Computed values

orthorhombic W2C, +2.4% strain applied along the [001] axis by PET-MAD-S 1.6 (machine-learned potential) -> strain energy Es 5.470 meV atom⁻¹, uniaxial stress (tension positive) 6.065 GPa
ordered InSb0.25P0.75 (P-43m), (001) biaxial strain, ε = +4.5% by PET-OMAD-S (machine-learned potential) -> strain energy Es 22.72 meV atom⁻¹, mean in-plane stress σ∥ (positive = tensile) 2.802 GPa
TaWMo2N2 (P21/m), uniaxially strained by +3% along [100], zero transverse strain by SevenNet-0 (machine-learned potential) -> strain energy Es 11.12 meV atom⁻¹, uniaxial stress (tension positive) 9.309 GPa
GeSi5C6 (P3m1), +1.5% uniaxial strain along [11-20] by CHGNet 0.3.0 (machine-learned potential) -> strain energy Es 1.084 meV atom⁻¹, uniaxial stress (tension positive) 2.172 GPa
Bi5SbSe2Te7 (P3m1), (0001) biaxial strain, ε = -0.5% by PET-OMat-S+D3(BJ) (machine-learned potential) -> strain energy Es 0.254 meV atom⁻¹, mean in-plane stress σ∥ (positive = tensile) -0.254 GPa
NbTiSe3Te (P3m1), (0001) plane strained biaxially by +1.5%, remaining dimensions unchanged by r2SCAN+rVV10 -> strain energy Es 5.166 meV atom⁻¹, mean in-plane stress σ∥ (positive = tensile) 2.438 GPa
ZrCu (Pm-3m), (001) biaxial strain, ε = -1.5% by EAM (force field) -> strain energy Es 1.986 meV atom⁻¹, mean in-plane stress σ∥ (positive = tensile) -1.256 GPa
Sr2ZrRuO6 (I4/m), +3.6% uniaxial strain along [100] by SevenNet-0 (machine-learned potential) -> strain energy Es 7.826 meV atom⁻¹, uniaxial stress (tension positive) 5.264 GPa
LuAlO3 (R3m), (0001) biaxial strain, ε = -2% by PET-OMat-S (machine-learned potential) -> strain energy Es 7.597 meV atom⁻¹, mean in-plane stress σ∥ (positive = tensile) -5.534 GPa
In4PAs3 (Cmm2), +1.2% biaxial strain in the (100) plane by PET-OMAD-S+D3(BJ) (machine-learned potential) -> strain energy Es 2.608 meV atom⁻¹, mean in-plane stress σ∥ (positive = tensile) 1.310 GPa
double perovskite Ca3WO6, (001) plane strained biaxially by +1.6%, remaining dimensions unchanged by SevenNet-l3i5 (machine-learned potential) -> strain energy Es 6.012 meV atom⁻¹, mean in-plane stress σ∥ (positive = tensile) 4.316 GPa
ordered Ba0.5Sr0.5TiO3 (P4/mmm), -2.4% strain applied along the [110] axis by CHGNet 0.3.0 (machine-learned potential) -> strain energy Es 5.195 meV atom⁻¹, uniaxial stress (tension positive) -5.553 GPa
TiSTe, free-standing 2D crystal, +2% in-plane biaxial strain by SevenNet-l3i5 (machine-learned potential) -> strain energy Es 4.706 meV atom⁻¹, average in-plane stress (tensile positive) 0.974 N/m
tetragonal SrZrO3, -2% strain applied along the [110] axis by MACE-MPA-0 (machine-learned potential) -> strain energy Es 4.159 meV atom⁻¹, uniaxial stress (tension positive) -4.665 GPa
FePI (Pmn21), +2% uniaxial strain along [010] by PBEsol+U -> strain energy Es 2.548 meV atom⁻¹, uniaxial stress (tension positive) 2.333 GPa
delafossite CuInO2 (R-3m), (11-20) biaxial strain, ε = +0.8% by PBEsol+D3 -> strain energy Es 1.417 meV atom⁻¹, mean in-plane stress σ∥ (positive = tensile) 2.042 GPa
willemite-II Si3N4 (I-43d), +3% biaxial strain in the (001) plane, other dimensions held by PBE -> strain energy Es 29.02 meV atom⁻¹, mean in-plane stress σ∥ (positive = tensile) 15.27 GPa
RuCoIrPtSi8 (Pmm2), (001) biaxial strain, ε = +1.2% by PET-OMat-S (machine-learned potential) -> strain energy Es 2.309 meV atom⁻¹, mean in-plane stress σ∥ (positive = tensile) 1.934 GPa
BaPbTi2O6 (Pmm2), [001]–[010] shear strain: +3% by MACE-MPA-0 (machine-learned potential) (remark: doubtful: it relaxed to a cell whose proportions differ from the given one's by over 8%) -> strain energy Es 2.290 meV atom⁻¹, shear stress σs 1.758 GPa
Al2ZrO5 (Cmcm), (001) biaxial strain, ε = +2% by PET-OMat-S (machine-learned potential) -> strain energy Es 7.822 meV atom⁻¹, mean in-plane stress σ∥ (positive = tensile) 5.358 GPa
CrGaF5 (Immm), (010) plane strained biaxially by +4.5%, remaining dimensions unchanged by SevenNet-0 (machine-learned potential) -> strain energy Es 41.76 meV atom⁻¹, mean in-plane stress σ∥ (positive = tensile) 9.890 GPa
YSc2InN4 (I-4m2), +2% biaxial strain in the (001) plane by PBE -> strain energy Es 9.588 meV atom⁻¹, mean in-plane stress σ∥ (positive = tensile) 5.868 GPa
spinel CdGa2O4 (Fd-3m), +2% strain applied along the [110] axis by PBE -> strain energy Es 1.898 meV atom⁻¹, uniaxial stress (tension positive) 2.978 GPa
Ti3VB4 (Pm), (001) biaxial strain, ε = +3% by PET-MAD-S 1.6 (machine-learned potential) -> strain energy Es 22.55 meV atom⁻¹, mean in-plane stress σ∥ (positive = tensile) 11.51 GPa
Be3ZnO4 (Amm2), +2.25% strain applied along the [010] axis by MACE-MPA-0 (machine-learned potential) -> strain energy Es 2.931 meV atom⁻¹, uniaxial stress (tension positive) 4.854 GPa
LuF3 (P-3c1), +1.2% uniaxial strain along [0001] by MACE-MPA-0 (machine-learned potential) -> strain energy Es 0.921 meV atom⁻¹, uniaxial stress (tension positive) 2.179 GPa
TiTaC2 (R-3m), [11-20]–[0001] shear strain: +1.8% by SevenNet-l3i5 (machine-learned potential) -> strain energy Es 2.164 meV atom⁻¹, shear stress σs 3.589 GPa
ordered GaAs0.6Sb0.4 (Cm), (001) biaxial strain, ε = -1.5% by PBE -> strain energy Es 4.207 meV atom⁻¹, mean in-plane stress σ∥ (positive = tensile) -1.674 GPa
ordered Ta0.5Nb0.5O2 (Pmmm), +1.2% strain applied along the [010] axis by r²SCAN (remark: doubtful) -> strain energy Es 2.269 meV atom⁻¹
C36 Laves phase TiCo2, +2% strain applied along the [0001] axis by MEAM (force field) -> strain energy Es 3.518 meV atom⁻¹, uniaxial stress (tension positive) 4.639 GPa
TiTaWVC2 (Pm), +2.25% uniaxial strain along [100], other dimensions held by MACE-MPA-0 (machine-learned potential) -> strain energy Es 7.791 meV atom⁻¹, uniaxial stress (tension positive) 8.581 GPa
NiCu (Pmmn), (001) biaxial strain, ε = +1.5% by MACE-MPA-0 (machine-learned potential) -> strain energy Es 4.106 meV atom⁻¹, mean in-plane stress σ∥ (positive = tensile) 3.771 GPa